First-principles data

| Crystal | Functional | Remark | Result |
|---|---|---|---|
| MnAs(101̄0) on top of Co₂B(211) | r²SCAN+rVV10 | - | work of separation 2.60 J/m²; shortest distance across 2.20 Å; contact potential -0.02 eV |
| Ta₃Rh/a-HfO₂ | r²SCAN with HSE06 band edges | a learned potential made the glass; doubtful | hole barrier 4.011 eV |